When C on O's site next to Y on Al's site in α-Al2O3 (R-3c) (in its lowest form at each charge) is calculated with HSE06 hybrid DFT (remark: the supercell may bias an open shell's anisotropy; not checked against measurements), the linear strain dependence of the formation energy under in-plane biaxial tension on (001), defect charge -1, Fermi level pinned at the valence band edge is -673 meV/%, the rate of change of the formation energy with uniaxial-stress tensile strain along [100], q = -1, Fermi energy at the valence band edge, lowest value over orientations is -249 meV/% and the formation energy change per unit tensile strain under [100] uniaxial stress, highest value over orientations, q = -1, E$_{F}$ at the valence band maximum is -225 meV/%.
We ran HSE06 hybrid DFT on Ta on Sn's site next to Zn on Sn's site in rutile SnO2 (P42/mnm) (in its lowest form at each charge) (remark: the supercell may bias an open shell's anisotropy; not checked against measurements) and found that its linear strain dependence of the formation energy under in-plane biaxial tension on (001), defect charge +1, Fermi level pinned at the valence band edge is -26 meV/%, its rate of change of the formation energy with uniaxial-stress tensile strain along [100], q = +1, Fermi energy at the valence band edge, lowest value over orientations is -10 meV/% and its formation energy change per unit tensile strain under [100] uniaxial stress, highest value over orientations, q = +1, E$_{F}$ at the valence band maximum is 0 meV/%.